r²SCAN predicts that Y2TiRh3 in No. 123 (at the lattice parameters of Sc2TiRh3) has a DOS near E_F (about ±0.2 eV) of 0.662 states/eV per atom, an orientationally averaged unscreened plasma frequency of 4.510 eV, an unscreened plasma energy in the basal plane of 4.253 eV, an unscreened plasma frequency along c of 4.985 eV, a direction-averaged resistivity scaling figure of merit (ρ_0λ) of 10.79 10⁻¹⁶ Ω m² and a resistivity–mean free path product in the basal plane of 12.01 10⁻¹⁶ Ω m².
PBEsol predicts that HfGeS2 in No. 166 has a DOS near E_F (about ±0.2 eV) of 0.419 states/eV per atom, a ⟨v_F⟩ of 6.750 10⁵ m/s, an isotropic shear modulus μ (Hill approximation) of 24.13 GPa, an E_VRH of 63.95 GPa, a second-order elastic constant C11 of 111.9 GPa and a second-order elastic constant C12 of 34.98 GPa.
rSCAN predicts that PbSi3Ge4 in No. 160 has a DOS near E_F (about ±0.2 eV) of 0.117 states/eV per atom.
vdW-DF-C09 predicts that Mg2YAg in No. 216 has a DOS near E_F (about ±0.2 eV) of 0.585 states/eV per atom and a ⟨v_F⟩ of 4.116 10⁵ m/s.